Computed values

Compound; System; Functional; Remark; Result
germanium-doped cubic BN (space group F-43m), 6.25% B-site substitution, 5.3×10²¹ cm⁻³; neutral dopants in a periodic supercell, undoped r2SCAN lattice parameters; r²SCAN; not checked against measurements; "mean Δa/a0 (free cell) 1.834 %; solute lattice expansion coefficient (linear strain per solute number density) 3.45 Å^3; calculated Eg(strained) − Eg(unstrained) for the dopant-induced lattice strain alone -0.072 eV"
Fe-doped 2H-MoS2 (P63/mmc) with 4.17% of Mo sites substituted (7.7×10²⁰ cm⁻³); bulk layered crystal, periodic array of neutral dopants, at the undoped r2SCAN+rVV10 lattice, site symmetry mm2; r2SCAN+rVV10; "not checked against measurements; another form is close in energy, and other methods may prefer it"; "mean Δa/a0 (free cell) -0.071 %; relative change in lattice parameter c on relaxing the cell -0.200 %; linear strain transverse to c on releasing the cell constraint -0.006 %; solute lattice expansion coefficient (linear strain per solute number density) -0.93 Å^3; calculated Eg(strained) − Eg(unstrained) for the dopant-induced lattice strain alone -0.011 eV"
BP (F-43m) with Mg on 3.12% of the B sites (1.3×10²¹ cm⁻³); periodic array of neutral dopants, at the undoped r2SCAN lattice; r²SCAN; not checked against measurements; "mean Δa/a0 (free cell) 0.829 %; solute lattice expansion coefficient (linear strain per solute number density) 6.19 Å^3; calculated Eg(strained) − Eg(unstrained) for the dopant-induced lattice strain alone 0.034 eV"
heavily copper-doped ZnTe (F-43m, 1.1×10²¹ dopant atoms/cm³ on 6.25% of the zinc sites); r2SCAN+rVV10-optimized lattice of the undoped material, ordered uncharged dopants; r²SCAN; not checked against measurements; "mean Δa/a0 (free cell) -0.339 %; solute lattice expansion coefficient (linear strain per solute number density) -3.05 Å^3; calculated Eg(strained) − Eg(unstrained) for the dopant-induced lattice strain alone 0.052 eV"
Te-doped 2H-WSe2 (P63/mmc) with 1% of Se sites substituted (3.2×10²⁰ cm⁻³); neutral impurities arranged periodically in the bulk layered host, at the pure host's r2SCAN+rVV10 lattice constants; r2SCAN+rVV10; not checked against measurements; "mean Δa/a0 (free cell) 0.098 %; relative change in lattice parameter c on relaxing the cell 0.166 %; linear strain transverse to c on releasing the cell constraint 0.064 %; solute lattice expansion coefficient (linear strain per solute number density) 3.04 Å^3; calculated Eg(strained) − Eg(unstrained) for the dopant-induced lattice strain alone 0.007 eV"
rutile-phase GeO2 (space group P42/mnm) with 3.12% of the O atoms replaced by H (2.2×10²¹ cm⁻³); neutral dopants in a periodic supercell, undoped r2SCAN lattice parameters; r²SCAN; not checked against measurements; "mean Δa/a0 (free cell) 0.485 %; relative change in lattice parameter c on relaxing the cell 0.340 %; linear strain transverse to c on releasing the cell constraint 0.557 %; solute lattice expansion coefficient (linear strain per solute number density) 2.17 Å^3; calculated Eg(strained) − Eg(unstrained) for the dopant-induced lattice strain alone -0.188 eV"
Ge-doped diamond (Fd-3m) with [Ge] = 1.4×10²¹ cm⁻³ (0.781 at.% on C sites); neutral dopants in a periodic supercell, undoped r2SCAN lattice parameters; r²SCAN; -; "mean Δa/a0 (free cell) 0.520 %; solute lattice expansion coefficient (linear strain per solute number density) 3.76 Å^3"
Sn-doped 2H-MoS2 (P63/mmc) with 4.17% of Mo sites substituted (7.7×10²⁰ cm⁻³); bulk layered crystal, periodic array of neutral dopants, at the undoped r2SCAN+rVV10 lattice, site symmetry mm2; r2SCAN+rVV10; "not checked against measurements; another form is close in energy, and other methods may prefer it"; "mean Δa/a0 (free cell) 0.358 %; relative change in lattice parameter c on relaxing the cell -0.322 %; linear strain transverse to c on releasing the cell constraint 0.698 %; solute lattice expansion coefficient (linear strain per solute number density) 4.66 Å^3; calculated Eg(strained) − Eg(unstrained) for the dopant-induced lattice strain alone -0.030 eV"
Mo-doped Zn2SnO4 (P4122) with 3.12% of the Zn sites substituted (7.7×10²⁰ cm⁻³); neutral dopants in a periodic supercell, site with 6 O neighbours, lattice fixed at the undoped host's r2SCAN values; r²SCAN; not checked against measurements; "mean Δa/a0 (free cell) 0.264 %; relative change in lattice parameter c on relaxing the cell 0.288 %; linear strain transverse to c on releasing the cell constraint 0.252 %; solute lattice expansion coefficient (linear strain per solute number density) 3.42 Å^3; calculated Eg(strained) − Eg(unstrained) for the dopant-induced lattice strain alone -0.034 eV"
wurtzite CdS (P63mc) with Br on 6.25% of the S sites (1.2×10²¹ cm⁻³); periodic array of neutral dopants, at the undoped r2SCAN+rVV10 lattice; r²SCAN; not checked against measurements; "mean Δa/a0 (free cell) 0.822 %; relative change in lattice parameter c on relaxing the cell 1.086 %; linear strain transverse to c on releasing the cell constraint 0.689 %; solute lattice expansion coefficient (linear strain per solute number density) 6.58 Å^3; calculated Eg(strained) − Eg(unstrained) for the dopant-induced lattice strain alone -0.068 eV"
Pb-doped InGaZnO4 (R3m, 11.1% of Zn sites substituted, 1.4×10²¹ cm⁻³); neutral impurities arranged periodically in a crystal with distinct Ga and Zn layers, at the pure host's r2SCAN lattice constants; r²SCAN; not checked against measurements; "mean Δa/a0 (free cell) 0.672 %; relative change in lattice parameter c on relaxing the cell 1.360 %; linear strain transverse to c on releasing the cell constraint 0.328 %; solute lattice expansion coefficient (linear strain per solute number density) 4.93 Å^3; calculated Eg(strained) − Eg(unstrained) for the dopant-induced lattice strain alone -0.095 eV"
heavily silicon-doped BP (F-43m, 1.3×10²¹ dopant atoms/cm³ on 3.12% of the phosphorus sites); neutral dopants in a periodic supercell, undoped r2SCAN lattice parameters; r²SCAN; not checked against measurements; "mean Δa/a0 (free cell) 0.070 %; solute lattice expansion coefficient (linear strain per solute number density) 0.52 Å^3; calculated Eg(strained) − Eg(unstrained) for the dopant-induced lattice strain alone 0.003 eV"
GaAlAs2 (P-4m2) containing 1.4×10²¹ Se atoms/cm³ in place of 6.25% of the As atoms; ordered alloy supercell, periodic charge-neutral doping, pristine r2SCAN lattice constants; r²SCAN; "not checked against measurements; rough, as the carriers share unlike valleys"; "mean Δa/a0 (free cell) 0.205 %; relative change in lattice parameter c on relaxing the cell 0.292 %; linear strain transverse to c on releasing the cell constraint 0.162 %; solute lattice expansion coefficient (linear strain per solute number density) 1.50 Å^3; calculated Eg(strained) − Eg(unstrained) for the dopant-induced lattice strain alone -0.022 eV"
GaP (F-43m) with Cd on 3.12% of the Ga sites (7.7×10²⁰ cm⁻³); periodic array of neutral dopants, at the undoped r2SCAN lattice; r²SCAN; not checked against measurements; "mean Δa/a0 (free cell) 0.220 %; solute lattice expansion coefficient (linear strain per solute number density) 2.85 Å^3; calculated Eg(strained) − Eg(unstrained) for the dopant-induced lattice strain alone 0.011 eV"
F-43m BP containing 6.7×10²⁰ cm⁻³ of C_B defects (1.56% of B sites); neutral dopants in a periodic supercell, undoped r2SCAN lattice parameters; r²SCAN; not checked against measurements; "mean Δa/a0 (free cell) -0.106 %; solute lattice expansion coefficient (linear strain per solute number density) -1.59 Å^3; calculated Eg(strained) − Eg(unstrained) for the dopant-induced lattice strain alone -0.004 eV"
α-Ga2O3 (R-3c) containing 2.6×10²¹ cm⁻³ substitutional H on O sites (4.17% site fraction); neutral dopants in a periodic supercell, undoped r2SCAN lattice parameters; r²SCAN; not checked against measurements; "mean Δa/a0 (free cell) 0.443 %; relative change in lattice parameter c on relaxing the cell 0.455 %; linear strain transverse to c on releasing the cell constraint 0.436 %; solute lattice expansion coefficient (linear strain per solute number density) 1.71 Å^3; calculated Eg(strained) − Eg(unstrained) for the dopant-induced lattice strain alone -0.148 eV"
molybdenum-doped cubic SrTiO3 (space group Pm-3m), 12.5% Ti-site substitution, 2.1×10²¹ cm⁻³; neutral dopants in a periodic supercell, undoped r2SCAN lattice parameters; r²SCAN; not checked against measurements; "mean Δa/a0 (free cell) 0.278 %; solute lattice expansion coefficient (linear strain per solute number density) 1.33 Å^3; calculated Eg(strained) − Eg(unstrained) for the dopant-induced lattice strain alone -0.019 eV"
GaAlAs2 (P-4m2) containing 1.4×10²¹ C atoms/cm³ in place of 12.5% of the Ga atoms; ordered alloy supercell, periodic charge-neutral doping, pristine r2SCAN lattice constants; r²SCAN; not checked against measurements; "mean Δa/a0 (free cell) -0.880 %; relative change in lattice parameter c on relaxing the cell -0.927 %; linear strain transverse to c on releasing the cell constraint -0.857 %; solute lattice expansion coefficient (linear strain per solute number density) -6.43 Å^3; calculated Eg(strained) − Eg(unstrained) for the dopant-induced lattice strain alone 0.086 eV"